First-principles data

When the Vac_Ga-S_N complex in wurtzite gallium nitride (charge 0, spin 1, about C1 symmetry, nucleus: Ga with 4 N at 1.92 to 1.95 Å, 1.94 Å from the atom with the most spin) is calculated with HSE06, the quadrupole coupling eQVzz/h of ⁶⁹Ga is 12.6 MHz, the field-gradient asymmetry η is 0.69, the net spin on the atom (in its Voronoi cell) is -0.003 electrons, the net s spin on the atom (in its PAW sphere) is -0.005 electrons, the net p spin on the atom (in its PAW sphere) is -0.011 electrons and the net d spin on the atom (in its PAW sphere) is 0.010 electrons.